Simulation summary

Within HSE06, Ba₂₄CrHf₅O₃₆ [P1̄] is found to have a theoretical band gap of 2.61 eV.
Within GW (G₀W₀@r2SCAN), α-Dy₂S₃ (start: r²SCAN) (remark: 4f levels left out) is found to have a theoretical band gap of 1.72 eV. In the lab, it shows a band gap of 1.77 eV (orthorhombic).